DFT results

Compound  Symmetry  Case  Functional  Remark  Result
PdNi3Ga3Al intermetallic  #146  neutral missing aluminum atom, supercell of 32 atoms  r²SCAN  -  mean density of states in a window of roughly ±0.4 eV centred on EF 0.454 states/eV per atom
Ta2GaC MAX phase  P63/mmc  Bi substituting for Ga, 1 in 8  r2SCAN+D3(BJ)  -  mean density of states in a window of roughly ±0.4 eV centred on EF 0.374 states/eV per atom
L12 Fe3Pt  -  copper-on-iron substitution, 1 in every 24 substituted  r²SCAN  doubtful: the cells may differ in a second way, such as a distortion that only some of them made, so their differences needn't come from the stated change  mean density of states in a window of roughly ±0.4 eV centred on EF 0.723 states/eV per atom; electron spin polarization in an energy window around EF -70.90 %; total spin moment per cell 71.81 μB; largest atomic spin magnetic moment 3.193 μB
Mo4Cr9 intermetallic  #166  -  HSE  -  mean density of states in a window of roughly ±0.4 eV centred on EF 0.675 states/eV per atom
MgZr12Al3 intermetallic  #123  tin-on-aluminum substitution (site 1 of 2), 1 in every 6 substituted  r²SCAN  -  mean density of states in a window of roughly ±0.4 eV centred on EF 0.884 states/eV per atom
TiNbAl4 intermetallic  #6  -  r²SCAN  -  mean density of states in a window of roughly ±0.4 eV centred on EF 0.402 states/eV per atom
Fe2CoAl4  I4/mmm  In substituting for Al, 1 in 16  HSE  doubtful: the average over energy may be far from the value at the Fermi level itself, and can even change the other way  mean density of states in a window of roughly ±0.4 eV centred on EF 0.277 states/eV per atom
TiCu6Al6 intermetallic  #12  neutral antisite aluminum on the copper sublattice (site 2 of 2), supercell of 26 atoms  r²SCAN  -  mean density of states in a window of roughly ±0.4 eV centred on EF 0.291 states/eV per atom
Ti2Pd2Au2InAl  P-4m2  -  GGA-PBEsol  -  mean density of states in a window of roughly ±0.4 eV centred on EF 0.601 states/eV per atom
HfPd2In intermetallic  #123  silver-on-indium substitution, ε_biaxial = +1.6%, strain plane (001) in the ordered-cell basis, Ag doping level 25%  rev-vdW-DF2  -  mean density of states in a window of roughly ±0.4 eV centred on EF 0.579 states/eV per atom
CaCo2SiGe  I4mm  -  HSE  -  mean density of states in a window of roughly ±0.4 eV centred on EF 0.230 states/eV per atom; G_Hill 85.87 GPa; Young's modulus E in the Hill approximation 205.3 GPa; elastic modulus C11 254.3 GPa; elastic modulus C12 53.56 GPa; elastic modulus C13 62.29 GPa
YPt2Ni3 intermetallic  #191  dysprosium-on-yttrium substitution, 1 in every 6 substituted  HSE  doubtful: the cells may be in different spin or electronic states, so their differences needn't come from the stated change  mean density of states in a window of roughly ±0.4 eV centred on EF 0.415 states/eV per atom; electron spin polarization in an energy window around EF -42.22 %; total spin moment per cell 20.38 μB